Simulation summary

We ran rev-vdW-DF2 on atomic B adsorbed on Rh(211) precovered with 10.3 B per nm² (1.07 nm² cell) and found that its shortest bond between an B atom of the adsorbate and an B atom of the surface is 1.71 Å and its minimum adsorbate–surface B–Rh distance is 2.12 Å. When B adatom on Ru(0001) precovered with 23.6 B atoms per nm² (periodic surface cell of 1.02 square nanometres) is calculated with rev-vdW-DF2 (remark: the surface itself rearranges; the layer has a lower arrangement that the search missed; the search may have missed a lower arrangement of the layer), the shortest bond between an B atom of the adsorbate and an B atom of the surface is 1.65 Å and the minimum adsorbate–surface B–Ru distance is 2.18 Å.